Simulation summary

compound, symmetry, functional, total magnetic moment per atom [μB/atom]
Pt2MnSi, Cmcm, r²SCAN, 1.05
Cs3NaPu2Br9, "P-3m1, #164", r2SCAN+rVV10, 0.73
gadolinium iron borate, "R32, #155", r2SCAN+U, 0.00
Hf2Mn3Ru, "P6_3/mmc, #194", r²SCAN, 0.00
V2RhPt, "Cmmm, #65", r²SCAN, 0.00
Fe5O8, "C2/m, #12", r2SCAN+U, 0.31
Pb2CdNpO6, "P2_1/c, #14", r²SCAN, 0.00
V2Pd3, "I4/mmm, #139", r²SCAN, 0.00
NaZrBr4, "P2/m, #10", r2SCAN+rVV10, 0.00
Li3NpV2S6, "C2/m, #12", r²SCAN, 0.00
CaCoCuGe2, I-4m2, r²SCAN, 0.00
Mn2HfTaO8, "Cmmm, #65", r2SCAN+U, 0.00